{"formula": "Ta4SeS11", "sg": "No. 6", "case": "+1% (010) biaxial strain", "xc": "HSE06+D3(BJ)", "calculated band gap [eV]": 0.4}
{"formula": "ZnAs2Te", "sg": "No. 160", "xc": "rev-vdW-DF2", "formation energy per atom [eV per atom]": -0.1}